Computed values

crystal  space group  case  functional  result
Ag3Cl5  C2/m, No. 12  +2% uniaxial deformation along [010]  PET-OMat-S (machine-learned potential)  E_strained − E_unstrained 0.207 meV/atom; uniaxial normal stress (compression negative) 0.130 GPa
HfPt2Se5Te  P3m1, No. 156  +1.5% biaxial strain parallel to (0001), zero out-of-plane strain  r²SCAN+rVV10  E_strained − E_unstrained 5.971 meV/atom; average of the two in-plane principal stresses (tension taken as positive) 2.595 GPa
SrAg2SeTe  P3m1, No. 156  (10-10) in-plane biaxial strain of +3%  rev-vdW-DF2  E_strained − E_unstrained 10.03 meV/atom; average of the two in-plane principal stresses (tension taken as positive) 1.906 GPa
Cd5Mg2Te7  R3m, No. 160  -2.4% uniaxial deformation along [0001]  PET-OMat-S (machine-learned potential)  E_strained − E_unstrained 2.890 meV/atom; uniaxial normal stress (compression negative) -1.088 GPa
NaBa4Ta3O12  Im-3m  +4.5% shear strain between [110] and [001]  r²SCAN  E_strained − E_unstrained 7.562 meV/atom; τ 3.795 GPa
Na3Ba3Sb2Bi  P-62m, No. 189  +1.2% [11-20]/[0001] shear strain  PET-OMAD-S (machine-learned potential)  E_strained − E_unstrained 0.330 meV/atom; τ 0.260 GPa
K3SbO4  P-43n, No. 218  (001) in-plane biaxial strain of -3%  PET-OMat-S (machine-learned potential)  E_strained − E_unstrained 8.694 meV/atom; average of the two in-plane principal stresses (tension taken as positive) -2.295 GPa
Sc2Te3  Fddd  +2.4% shear strain between [100] and [001]  r²SCAN  E_strained − E_unstrained 1.596 meV/atom; τ 0.703 GPa
InGaWO6  P-31c, No. 163  -0.5% uniaxial deformation along [0001]  r²SCAN  E_strained − E_unstrained 0.192 meV/atom; uniaxial normal stress (compression negative) -0.789 GPa
LaAg5Se4  C2/m  +0.8% biaxial strain in the (100) plane  GGA-PBEsol  E_strained − E_unstrained 0.447 meV/atom; average of the two in-plane principal stresses (tension taken as positive) 0.394 GPa
trirutile WV2O6  -  -0.75% uniaxial deformation along [100]  PET-OMat-S (machine-learned potential)  E_strained − E_unstrained 0.282 meV/atom; uniaxial normal stress (compression negative) -1.076 GPa
Li2HgGeS2Se2  Fmm2, No. 42  (001) in-plane biaxial strain of +2%  GGA-PBEsol  E_strained − E_unstrained 2.995 meV/atom; average of the two in-plane principal stresses (tension taken as positive) 1.041 GPa
GdMnRuGe2  I-4m2, No. 119  (001) in-plane biaxial strain of +3%  PET-OMat-S (machine-learned potential)  E_strained − E_unstrained 13.94 meV/atom; average of the two in-plane principal stresses (tension taken as positive) 4.046 GPa
EuCo4P3  P4/mmm, No. 123  +2% biaxial strain parallel to (001), zero out-of-plane strain  SevenNet-l3i5 (machine-learned potential)  E_strained − E_unstrained 9.852 meV/atom; average of the two in-plane principal stresses (tension taken as positive) 5.430 GPa
In2Al2PAs3  Cmm2, No. 35  (001) in-plane biaxial strain of -1.5%  MACE-MPA-0 (machine-learned potential)  E_strained − E_unstrained 2.638 meV/atom; average of the two in-plane principal stresses (tension taken as positive) -1.135 GPa
InN  F-43m  +6.75% shear strain between [110] and [001]  MACE-MPA-0 (machine-learned potential)  E_strained − E_unstrained 15.84 meV/atom; τ 4.661 GPa